## thermal ALD of Mo on Mo(110) from Mo(PhMe)2, then HCOOH, doses: 10 Pa for 2 s then 100 Pa for 10 s, with 5 s purges
a mean-field microkinetic model on r²SCAN+rVV10//rev-vdW-DF2 (worse than guessing on published processes) results
remark: this model missed its lab check; the model has no sink for the precursor's carbon, so any that stays limits growth; saturation is unsure, as dense layers rebuild the surface; self-limited growth
net areal density of Mo atoms added per cycle at 400 °C: 1.0 atoms/nm²

## thermal ALD of MoSi2 on Mo/Si-terminated tetragonal MoSi2(110) from Mo((CH3)3CN)2(N(CH3)2)2, then Si3H8, doses: 10 Pa for 2 s then 100 Pa for 10 s, with 5 s purges
a mean-field microkinetic model on r²SCAN+rVV10//rev-vdW-DF2 (worse than guessing on published processes) results
remark: this model missed its lab check; growth from the precursor alone may be false; the model has no sink for the precursor's carbon, so any that stays limits growth; saturation is unsure, as dense layers rebuild the surface; no growth of MoSi2, with solid Si3N4 favoured; that may be false, as this functional puts deposition too far uphill
net areal density of Mo atoms added per cycle at 400 °C: 0.00 atoms/nm²
net areal density of Si atoms added per cycle at 400 °C: 0.00 atoms/nm²

## thermal-mode ALD of Mo5Si3, step 1 MoO2Br2, step 2 Si2H6, on the Si-terminated Mo5Si3(110) growth surface, doses: 10 Pa for 2 s then 100 Pa for 10 s, with 5 s purges
a mean-field microkinetic model on rev-vdW-DF2 (worse than guessing on published processes) results
remark: this model missed its lab check; some by-products' volatility is assumed; saturation is unsure, as dense layers rebuild the surface; no growth of Mo5Si3, with solid SiO2 favoured; that may be false, as this functional puts deposition too far uphill
net areal density of Mo atoms added per cycle at 100 °C: 0.00 atoms/nm²
net areal density of Si atoms added per cycle at 100 °C: 0.00 atoms/nm²
net areal density of Mo atoms added per cycle at 200 °C: 0.00 atoms/nm²
net areal density of Si atoms added per cycle at 200 °C: 0.00 atoms/nm²
net areal density of Mo atoms added per cycle at 300 °C: 0.00 atoms/nm²
net areal density of Si atoms added per cycle at 300 °C: 0.00 atoms/nm²